Computed values

According to PBEsol, the (10-10) facet of hexagonal CaCu2Al [P6_3/mmc] (film 7.3 angstroms in thickness) has a γ_surf of 1.44 J m⁻². According to SOGGA, Cu3Au-type PtCu3 has a density of electronic states g(E) within roughly 0.4 eV on either side of the Fermi level of 0.503 states/eV per atom.